DFT results

* AlInCu₂O₄ (#164): r2SCAN+rVV10 effective mass of electrons 0.55 m0
* ScBiO₃ (#161), under biaxial strain of -1% in the (0001) plane: DFT (PBEsol) effective mass of electrons 0.74 m0
* Ag₃Na₃K₂Se₄ (#8), +2% biaxial (001) strain at constant perpendicular cell length: DFT (PBE) effective mass of electrons 0.25 m0
* LiAsO3 (R-3c), +0.5% biaxial strain in the (0001) plane: RPBE effective mass of electrons 0.45 m0
* LuLaO₃ (#156): DFT (PBEsol) (remark: doubtful) effective mass of electrons 1.11 m0
* BiRb₆As (#123), under an applied pressure of 1.5 GPa: r2SCAN+D4+SOC effective mass of electrons 0.13 m0
* SnHfSr₂O₆ (#123): DFT (PBEsol) effective mass of electrons 0.32 m0
* CdCs₂SeSO₆ (#160): DFT-LDA effective mass of electrons 0.61 m0
* GeSi2O6 (C222), +3% uniaxial strain along [010]: DFT (PBE) effective mass of electrons 0.54 m0
* Al₂GaInO₆ (#146): DFT (PBEsol) effective mass of electrons 0.31 m0
* Hf₂ZrSiO₈ (#6): DFT (PBEsol) effective mass of electrons 0.68 m0
* ordered WS₀.₂₅Se₁.₇₅ (#6), [010]–[001] shear strain: +1.2%: PBE+D3(BJ) (remark: doubtful) effective mass of electrons 0.45 m0
* ordered Ge₀.₇₅Si₀.₂₅O₂ (#65): TASK effective mass of electrons 0.34 m0
* Ga₃InZn₂O₈ (#166), constrained to the Zn₂InAl₃O₈ lattice: DFT-LDA effective mass of electrons 0.26 m0
* TiHfLaKO₆ (#216), under an applied pressure of 9 GPa: r2SCAN meta-GGA (remark: doubtful) effective mass of electrons 0.63 m0
* InCu7O4 (C2/m): LDA+U effective mass of electrons 0.24 m0
* hexagonal La2O3 (P-3m1), -1.5% biaxial strain in the (0001) plane: DFT (PBE) effective mass of electrons 1.32 m0
* GeTiO₄ (#149), constrained to the GeSiO₄ lattice: LAK effective mass of electrons 2.84 m0
* LuAlLa₂O₆ (#6), under biaxial strain of +1.6% in the (001) plane: DFT (PBE) effective mass of electrons 0.53 m0
* Ti₂SrBa₃O₈ (#38): DFT (PBE) (remark: doubtful) effective mass of electrons 0.66 m0
* AlBiO₃ (#140): mBJ effective mass of electrons 0.28 m0
* cubic Cs₃Sb (#225), under an applied pressure of 1 GPa: DFT (PBE) effective mass of electrons 0.37 m0
* B1 PbS: r2SCAN meta-GGA effective mass of electrons 0.17 m0 [experiment: electron mass = 0.16 m_e (300 K, n-type, 1-17e17 cm-3, apparent Faraday mass assuming spherical energy surfaces, Faraday rotation)]
* MnSiN₂ (#33), under biaxial strain of -0.5% in the (010) plane: DFT (PBEsol) effective mass of electrons 3.59 m0
* W₃S₅Te, sheet: GFN1-xTB (tight binding) effective mass of electrons 0.90 m0
* KRbS₃ (#36): r2SCAN meta-GGA effective mass of electrons 0.63 m0
* Ti3SiO8 (P2/m), -3.6% biaxial strain in the (001) plane, other dimensions held: DFT (PBEsol) (remark: doubtful) effective mass of electrons 1.03 m0
* SeS₂ (#5), under an applied pressure of 1 GPa: PBE+D3(BJ) (remark: doubtful) effective mass of electrons 0.29 m0
* ordered Ge₀.₂₅Si₀.₇₅C (#8): r2SCAN meta-GGA effective mass of electrons 0.35 m0
* YGaN2 (P3m1): DFT (PBEsol) effective mass of electrons 0.14 m0
* ordered InSe₀.₅S₀.₅, sheet, +4% in-plane uniaxial strain perpendicular to the shortest lattice vector: r2SCAN meta-GGA effective mass of electrons 0.21 m0
* Sn₂ZnMgO₆ (#6), uniaxial [010] strain of +1.5%: vdW-DF effective mass of electrons 0.18 m0